DFT results

Ta3W (Immm)
functional: WC
near-Fermi-level density of states (DOS, window half-width ≈ 0.2 eV): 0.941 states/eV per atom
average electron speed at the Fermi level: 5.007 10⁵ m/s

TiNbNiSi3 (Amm2)
functional: LDA
near-Fermi-level density of states (DOS, window half-width ≈ 0.2 eV): 0.629 states/eV per atom

VPt2Se5Te (P3m1)
functional: HSE06
near-Fermi-level density of states (DOS, window half-width ≈ 0.2 eV): 0.195 states/eV per atom
spin polarization P close to the Fermi level: 24.78 %
largest local magnetic moment (spin contribution): 1.906 Bohr magnetons

Hf3Sn (P63/mmc)
functional: r²SCAN
near-Fermi-level density of states (DOS, window half-width ≈ 0.2 eV): 0.706 states/eV per atom